First-principles data

bare C54-TiSi2(001) versus amorphous SiO2 with 4.1 OH per nm², initial uptake of bis(cyclopentadienyl)dimethylhafnium with no inhibitor, precursor at 10 Pa by transition-state theory on rev-vdW-DF2//r2SCAN+rVV10 (no better than guessing on published processes) (remark: this method missed its lab check on sticking probabilities; first steps on ideal surfaces, not a film's selectivity; one patch of a glass that a learned potential made; the slab has a lower form; this approach missed its lab check on selectivity) -> log10(rate on TiSi2(001) / rate on SiO2) at 150 °C 0.0, log10(rate on TiSi2(001) / rate on SiO2) at 250 °C 0.1, log10(rate on TiSi2(001) / rate on SiO2) at 350 °C 0.4